Calculated properties

We ran r2SCAN on a Ga atom (bonded to 4 O at 1.81 to 1.89 Å) in amorphous oxide with a metal composition of In:Ga:Zn = 2:3:1 (sample 6, generated by quenching, no defect introduced) (remark: such values missed their lab check; a learned potential made the glass) and found that its ⁷¹Ga NMR quadrupolar coupling parameter C_Q is -22.1 MHz and its asymmetry ηQ of the quadrupole coupling tensor is 0.12.
We ran r2SCAN on a Ga atom (bonded to 5 O at 1.91 to 2.05 Å) in amorphous InGaO_x (In/Ga = 1/5) (sample 3, generated by quenching, no defect introduced) (remark: such values missed their lab check; a learned potential made the glass) and found that its ⁷¹Ga NMR quadrupolar coupling parameter C_Q is 21.8 MHz and its asymmetry ηQ of the quadrupole coupling tensor is 0.22.
When a Ga atom (neighbours O at 1.84, 1.89 and 1.89 Å; H at 1.56 Å; nearest metal Zn at 3.15 Å; 1.56 Å from the defect) at an O vacancy holding two H (charge 0; as two H on metals; the missing O was bonded to 2 Ga and 1 Zn; nearest metals Ga at 2.0 Å, Zn at 2.0 Å, Ga at 2.3 Å, Ga at 3.2 Å and Ga at 3.2 Å) in amorphous GaZnO_x (Ga/Zn = 2/1) is calculated with r2SCAN (remark: such values missed their lab check; a learned potential made the glass), the ⁷¹Ga NMR quadrupolar coupling parameter C_Q is -19.4 MHz and the asymmetry ηQ of the quadrupole coupling tensor is 0.56.
We ran HSE06 on r²SCAN geometries on a Ga atom (bonded to 6 O at 1.91 to 2.26 Å) in amorphous oxide with a metal composition of In:Ga:Zn = 1:4:1 (sample 4, generated by quenching, no defect introduced) (remark: such values missed their lab check; a learned potential made the glass) and found that its ⁷¹Ga NMR quadrupolar coupling parameter C_Q is 17.0 MHz.
We ran HSE06 on r²SCAN geometries on a Ga atom (bonded to 4 O; 2.81 Å from the defect) at an O vacancy (charge +2; the missing O was bonded to 2 In and 1 Ga; nearest metals In at 2.2 Å, In at 2.3 Å, Ga at 2.8 Å, Ga at 3.3 Å and Ga at 3.5 Å) in amorphous InGaO_x (In/Ga = 1/2) (remark: such values missed their lab check; a learned potential made the glass; includes a lasting rearrangement of the glass) and found that its ⁷¹Ga NMR quadrupolar coupling parameter C_Q is 30.8 MHz.
When a Ga atom (bonded to 5 O; 2.96 Å from the defect) at an O vacancy holding two H (charge 0; as two H on metals; the missing O was bonded to 2 In, 1 Ga and 1 Zn; nearest metals Zn at 2.1 Å, In at 2.2 Å, Ga at 2.3 Å, In at 2.4 Å and In at 3.3 Å) in amorphous oxide with a metal composition of In:Ga:Zn = 1:2:1 is calculated with r2SCAN (remark: such values missed their lab check; a learned potential made the glass; the sign means little, as η is near 1), the ⁷¹Ga NMR quadrupolar coupling parameter C_Q is 14.1 MHz and the asymmetry ηQ of the quadrupole coupling tensor is 0.95.
When a Ga atom (bonded to 4 O; 3.38 Å from the defect) at interstitial H (charge -1; as a hydroxyl; nearest metals Ga at 2.3 Å, Ga at 2.3 Å, Ga at 2.4 Å, Ga at 2.5 Å and Ga at 2.9 Å) in amorphous Ga2O3 is calculated with LAK on r²SCAN geometries (remark: such values missed their lab check; a learned potential made the glass; metals trap two of the electrons; includes a lasting rearrangement of the glass), the ⁷¹Ga NMR quadrupolar coupling parameter C_Q is -17.3 MHz.
When a Ga atom (bonded to 4 O at 1.82 to 1.89 Å) in amorphous GaZnO_x (Ga/Zn = 1/2) (sample 3, generated by quenching, no defect introduced) is calculated with HSE06 on r²SCAN geometries (remark: such values missed their lab check; a learned potential made the glass), the ⁷¹Ga NMR quadrupolar coupling parameter C_Q is -20.3 MHz.
We ran HSE06 on r²SCAN geometries on a Ga atom (bonded to 5 O; to 4 O without the defect; 2.60 Å from the defect) at interstitial H (charge -1; as a hydroxyl; nearest metals Ga at 2.4 Å, Ga at 2.5 Å, Ga at 2.6 Å, Ga at 2.6 Å and Ga at 2.9 Å) in amorphous GaZnO_x (Ga/Zn = 5/1) (remark: such values missed their lab check; a learned potential made the glass; metals trap two of the electrons; includes a lasting rearrangement of the glass) and found that its ⁷¹Ga NMR quadrupolar coupling parameter C_Q is 25.4 MHz.
We ran LAK on r²SCAN geometries on a Ga atom (bonded to 4 O; 2.72 Å from the defect) at interstitial H (charge -1; as H on metal; nearest metals Ga at 1.5 Å, Zn at 2.1 Å, Ga at 2.7 Å, Zn at 2.9 Å and Ga at 3.1 Å) in amorphous GaZnO_x (Ga/Zn = 1/1) (remark: such values missed their lab check; a learned potential made the glass; usually not the lowest form at this charge; includes a lasting rearrangement of the glass; the sign means little, as η is near 1) and found that its ⁷¹Ga NMR quadrupolar coupling parameter C_Q is -11.4 MHz.
When a Ga atom (with a share of the trapped electrons; neighbours O at 1.83, 1.84 and 1.93 Å; nearest metal Ga at 2.35 Å; 1.66 Å from the defect) at an O vacancy holding one H (charge -1; as H on metal; the missing O was bonded to 3 Ga; nearest metals Ga at 1.7 Å, Ga at 2.0 Å, Ga at 2.2 Å, Ga at 3.0 Å and Zn at 3.3 Å) in InGaZnO4 quenched into the amorphous state at 3 K ps⁻¹ is calculated with LAK on r²SCAN geometries (remark: such values missed their lab check; a learned potential made the glass; metals trap two of the electrons, and in HSE06 such forms are almost never as stable as charge +1), the ⁷¹Ga NMR quadrupolar coupling parameter C_Q is 19.2 MHz and the asymmetry ηQ of the quadrupole coupling tensor is 0.77.
We ran r2SCAN on a Ga atom (bonded to 4 O; 3.56 Å from the defect) at an O vacancy holding two H (charge 0; as two H on metals; the missing O was bonded to 1 Ga and 3 Zn; nearest metals Ga at 1.6 Å, Zn at 2.1 Å, Zn at 2.2 Å, Zn at 2.7 Å and Zn at 3.4 Å) in amorphous oxide with a metal composition of In:Ga:Zn = 1:3:6 (remark: such values missed their lab check; a learned potential made the glass; the sign means little, as η is near 1) and found that its ⁷¹Ga NMR quadrupolar coupling parameter C_Q is -14.6 MHz and its asymmetry ηQ of the quadrupole coupling tensor is 0.94.
We ran HSE06 on r²SCAN geometries on a Ga atom (neighbours O at 1.80, 1.82, 1.85 and 1.93 Å; nearest metal In at 3.00 Å; 3.06 Å from the defect) at interstitial H (charge +1; as a hydroxyl; nearest metals In at 2.5 Å, Ga at 2.5 Å, Ga at 2.7 Å, Ga at 3.1 Å and Ga at 3.1 Å) in amorphous In-Ga oxide (In:Ga = 1:1) (remark: such values missed their lab check; a learned potential made the glass; includes a lasting rearrangement of the glass) and found that its ⁷¹Ga NMR quadrupolar coupling parameter C_Q is 21.2 MHz and its asymmetry ηQ of the quadrupole coupling tensor is 0.17.